Calculated properties

[r2SCAN meta-GGA] Sc2Pt9Ga (space group P4/mmm): mean density of states in a window of roughly ±0.4 eV centred on EF = 0.582 states/eV per atom, Hill shear modulus = 90.58 GPa, modulus of elasticity (Hill average) = 239.7 GPa, elastic tensor component C11 = 316.9 GPa, elastic tensor component C12 = 180.2 GPa, elastic tensor component C13 = 180.5 GPa
[HSE06 hybrid DFT] IrGa4Al (space group I4/mcm), -3.6% biaxial strain in the (001) plane: mean density of states in a window of roughly ±0.4 eV centred on EF = 0.319 states/eV per atom, energy difference ΔE with respect to the unstrained lattice = 24.53 meV/atom, direction-averaged in-plane stress σip (positive for tension) = -6.454 GPa
[WC] ordered Ge5Sn1.5Si0.5C (space group Cm), +3.6% strain applied along the [010] axis: mean density of states in a window of roughly ±0.4 eV centred on EF = 0.183 states/eV per atom
[DFT (PBEsol)] W2Ru2Cu3Ni (space group Cm): mean density of states in a window of roughly ±0.4 eV centred on EF = 0.748 states/eV per atom, Hill shear modulus = 75.34 GPa, modulus of elasticity (Hill average) = 206.0 GPa, Γ-point frequency of the computational cell's topmost phonon branch = 249.3 cm⁻¹, relative energy E_rel (reference: Fmmm ordering) = -3.041 meV/atom, Poisson's ratio (Voigt–Reuss–Hill average) = 0.367
[OFR2] Mg4Ir8Al3Si (space group Pm-3m) (remark: doubtful): mean density of states in a window of roughly ±0.4 eV centred on EF = 0.251 states/eV per atom
[DFT-LDA] CrZn12 (space group Im-3), at the lattice parameters of CrAl12: mean density of states in a window of roughly ±0.4 eV centred on EF = 0.420 states/eV per atom, degree of spin polarisation around EF = 0.91 %, largest on-site spin moment = 2.844 Bohr magnetons
[r2SCAN meta-GGA] CoPt3 (space group C2/m), spins up-up-down: mean density of states in a window of roughly ±0.4 eV centred on EF = 0.959 states/eV per atom, degree of spin polarisation around EF = -10.72 %, largest on-site spin moment = 2.213 Bohr magnetons, energy relative to the state initialized with parallel spins = 50.61 meV per Co atom [measured: CoPt3 (L1_2 ordered, Pm-3m): ordered moment 1.64 μB (for Co, bulk, chemically ordered, polarized neutron scattering)]
[HSE06 hybrid DFT] Au8Mg3 (space group C2/m): mean density of states in a window of roughly ±0.4 eV centred on EF = 0.227 states/eV per atom